Crystal & Space group & System & Functional & Remark & Result \\
\hline
SiO2(0001) (α-quartz, 9.7 geminal silanols/nm²) & - & surface O atom (bonded to H, and to F of the adsorbate; donating an H bond to O; 1.6 Å above the adsorbate-free surface's top heavy atom) beside reacted F2 (split into FHO (with OH from the slab, with no bond to the surface) and F (on Si)), θ = 0.70 nm⁻² & r2SCAN on r2SCAN+rVV10 geometries & other products may be lower & Bader charge of O (ground state) -0.48 e \\
bixbyite In2O3 & Ia-3 & Br on O's site, charge +3 & r2SCAN & - & Bader charge of O (one atom 1.8 Å from the defect's centre) -0.94 e; Bader charge of In (one atom 2.6 Å from the defect's centre) 1.82 e; Bader charge of In (one atom 2.8 Å from the defect's centre) 1.88 e; Bader charge of In (one atom 2.9 Å from the defect's centre) 1.88 e; Bader charge of O (mean over 2 atoms 3.0 Å from the defect's centre) -1.27 e; Bader charge of O (one atom 3.1 Å from the defect's centre) -1.27 e \\
bare Ir(111) & - & O atom (bonded to C and Si; one of 2 alike) of intact adsorbed Si(OEt)4, coverage 0.98 per nm² & r2SCAN on r2SCAN+rVV10 geometries & - & Bader charge of O (ground state) -1.39 e; Bader charge of O (with the core hole, counting its charge) -0.79 e; adsorbate's gain of Bader electrons with the core hole (which overstates the charge transfer) 0.36; range of the initial-state O 1s shifts over the like atoms (highest less lowest) 0.13 eV \\
amorphous Al2O3 with 7.2 OH per nm² & - & surface O atom (bonded to 3 Al; accepting an H bond from O; 2.9 Å below the adsorbate-free surface's top heavy atom) beside intact adsorbed GeCl4, coverage 0.90 per nm² & r2SCAN on r2SCAN+rVV10 geometries & one small patch, and a learned potential made the glass; the surface is metastable, as it has a lower form; a bond of the surface opens & Bader charge of O (ground state) -1.63 e; Bader charge of O (with the core hole, counting its charge) -0.94 e \\
(010)-oriented β-Ga2O3 with a hydroxylated surface (terminal OH: 5.8 × 10¹⁴ cm⁻², bridging OH: 5.8 × 10¹⁴ cm⁻²) & - & surface O atom (bonded to H and Ga; accepting 2 H bonds from O, donating an H bond to O; 0.2 Å below the surface's top heavy atom; one of 6 alike) & r2SCAN on r2SCAN+rVV10 geometries & - & Bader charge of O (ground state) -1.32 e; Bader charge of O (with the core hole, counting its charge) -0.81 e; range of the initial-state O 1s shifts over the like atoms (highest less lowest) 0.20 eV \\
ordered Hf0.5Zr0.5O2 & Pc & Hf-site Sb (Sb_{Hf}), polar orthorhombic phase, Hf and Zr in alternate (001) planes, charge -1, atom: O with 2 Zr at 2.09 to 2.20 Å, 1 Hf at 2.10 Å and 1 Sb at 2.56 Å, 2.6 Å from the defect & r2SCAN & - & Bader charge of O (ground state) -1.33 e; change in the Bader charge of O (from the perfect crystal) 0.01 e \\
clean Cu(111) surface & - & O atom (bonded to H and O) of intact adsorbed H2O2, θ = 1.14 nm⁻² & r2SCAN on r2SCAN+rVV10 geometries & at best metastable, as a reacted form is lower & Bader charge of O (ground state) -0.59 e; Bader charge of O (with the core hole, counting its charge) -0.51 e; adsorbate's gain of Bader electrons with the core hole (which overstates the charge transfer) 0.83 \\
TiN(111) with a complete O monolayer at the would-be N positions and 1/3 ML of H bound to O & - & surface O atom (bonded to 3 Ti, and to Al of the adsorbate; 0.1 Å above the adsorbate-free surface's top heavy atom) beside intact adsorbed AlCl3, θ = 1.08 nm⁻² & r2SCAN on r2SCAN+rVV10 geometries & an idealized termination & Bader charge of O (ground state) -1.47 e; Bader charge of O (with the core hole, counting its charge) -0.91 e \\
amorphous HfO2 with 6.7 OH per nm² & - & surface O atom (bonded to H and Hf, and to Hf of the adsorbate; accepting an H bond from O; 1.7 Å below the adsorbate-free surface's top heavy atom) beside the adsorbed product of the step O-H* + Hf(NMe2)4 → O-Hf(NMe2)3* + HNMe2, coverage 0.84 per nm² & r2SCAN on r2SCAN+rVV10 geometries & one small patch, and a learned potential made the glass; the product may have lower forms & Bader charge of O (ground state) -1.32 e; Bader charge of O (with the core hole, counting its charge) -0.83 e \\
TiN(001)/m-ZrO2(010)/TiN(001) stack & - & O atom (bonded to 3 Zr at 2.03 to 2.18 Å; 4.3 Å into the monoclinic ZrO2(010) from the electrode's outer plane) in a stack & r2SCAN & one small model of the interface; the stack has a lower, rebuilt form; the stack's own moments are left out & Bader charge of O (ground state) -1.29 e \\
gaseous phosphoryl chloride (POCl3) & - & O atom (bonded to P), isolated gas-phase molecule & r2SCAN on r2SCAN+rVV10 geometries & - & Bader charge of O (ground state) -1.37 e; Bader charge of O (with the core hole, counting its charge) -0.77 e \\
Mo(110)-(2×1) with 0.5 ML of O in threefold hollow sites & - & surface O atom (bonded to 3 Mo, and to Mo of the adsorbate; 0.1 Å above the adsorbate-free surface's top heavy atom) beside intact adsorbed MoO2Cl2, θ = 0.89 nm⁻² & r2SCAN on r2SCAN+rVV10 geometries & partly dissociated, with a bond stretched by over 18% & Bader charge of O (ground state) -1.12 e; Bader charge of O (with the core hole, counting its charge) -0.77 e \\
gaseous 2,2,2-trifluoroethanol (CF3CH2OH) & - & O atom (bonded to H and C), isolated gas-phase molecule & r2SCAN on r2SCAN+rVV10 geometries & - & Bader charge of O (ground state) -1.18 e; Bader charge of O (with the core hole, counting its charge) -0.73 e \\
InGaZnO4 & P2/m & missing Ga atom paired with In-site Sn (v_{Ga}–Sn_{In}), row-ordered Ga/Zn, charge state -2, at the In site coordinated by 6 O (2.17–2.23 Å) & r2SCAN & - & Bader charge of O (one atom 1.0 Å from the defect's centre) -1.23 e; Bader charge of O (one atom 2.3 Å from the defect's centre) -1.25 e; Bader charge of O (mean over 2 atoms 2.5 Å from the defect's centre) -1.29 e; Bader charge of Zn (mean over 2 atoms 2.9 Å from the defect's centre) 1.32 e; Bader charge of O (mean over 2 atoms 3.0 Å from the defect's centre) -1.30 e; Bader charge of O (mean over 2 atoms 3.3 Å from the defect's centre) -1.27 e \\
MgO & Fm-3m & missing Mg atom (v_{Mg}), charge state -2 & r2SCAN & - & Bader charge of O (mean over 6 atoms 2.2 Å from the defect's centre) -1.64 e; Bader charge of Mg (mean over 10 atoms 2.9 Å from the defect's centre) 1.67 e; Bader charge of Mg (mean over 2 atoms 4.2 Å from the defect's centre) 1.66 e \\
bare RuAl(110) & - & O atom (in C5MoO5; bonded to C, and to Ru of the surface; one of 2 alike) of reacted Mo(CO)6 (split into C5MoO5 (on Al and Ru) and CO (on Al and Ru)), coverage 1.00 per nm² & r2SCAN on r2SCAN+rVV10 geometries & other products may be lower & Bader charge of O (ground state) -1.10 e; Bader charge of O (with the core hole, counting its charge) -0.74 e; adsorbate's gain of Bader electrons with the core hole (which overstates the charge transfer) 0.88 \\
wurtzite ZnO & P63mc & vacancy of Zn next to interstitial H, charge -1 & r2SCAN & - & Bader charge of O (one atom 1.5 Å from the defect's centre) -1.31 e; Bader charge of O (mean over 3 atoms 2.3 Å from the defect's centre) -1.25 e; Bader charge of Zn (mean over 3 atoms 2.9 Å from the defect's centre) 1.28 e; Bader charge of Zn (one atom 3.1 Å from the defect's centre) 1.26 e; Bader charge of O (one atom 3.2 Å from the defect's centre) -1.27 e; Bader charge of Zn (mean over 2 atoms 3.2 Å from the defect's centre) 1.27 e \\
monoclinic ZrO2 & P21/c & Pt on Zr's site, charge 0 & r2SCAN & - & Bader charge of O (one atom 3.4 Å from the defect's centre) -1.30 e; Bader charge of Zr (one atom 3.6 Å from the defect's centre) 2.67 e; Bader charge of O (one atom 3.7 Å from the defect's centre) -1.30 e; Bader charge of Zr (one atom 3.7 Å from the defect's centre) 2.65 e; Bader charge of Zr (one atom 3.8 Å from the defect's centre) 2.66 e \\